First-principles data

Ti2PdCu2Zn2 (R-3m), neutral Zn-on-Pd antisite, 28-atom cell by PBEsol+DMFT → long-time d-shell moment in the paramagnet (maximum over sites) 0.481 μB, largest instantaneous d-electron local moment 1.762 μB
BaMgCu2Si2 (P-3m1) by r2SCAN+SOC (remark: doubtful: it includes the strain energy of another functional's geometry) → E_form -0.29 eV/atom
Y3Rh2NiIn3 (P-62m), (10-10)-oriented surface, 6.4 Å film by DFT-HSE06 → workfunction 3.22 eV
SrFeO6I (P312), (11-20)-oriented surface, 7.8 Å film by HISS (remark: not the ground state) → valence band maximum below the vacuum level 7.51 eV
LaIrRhSb2 (P4/nmm), (100)-oriented surface, 9.1 Å film by vdW-DF-cx → density of states N(E) averaged over approximately EF ± 0.2 eV 0.619 states/eV per atom
Ta2WRu9 (P4/mmm), neutral Ta vacancy, 48-atom cell, from the pure elements by PET-MAD-S 1.6 (machine-learned potential) → formation energy E_f 4.30 eV
MgSnPAs (I212121), S-for-As substitution, 1 in 8 by DFT-PBEsol → calculated width of the largest electronic gap close to EF 0.645 eV, calculated E_LUMO − E_HOMO 0.000 eV
Rh3Pt (P63/mmc), (0001) surface, 4.4 Å film by DFT (LDA) (remark: doubtful) → density of states N(E) averaged over approximately EF ± 0.2 eV 1.762 states/eV per atom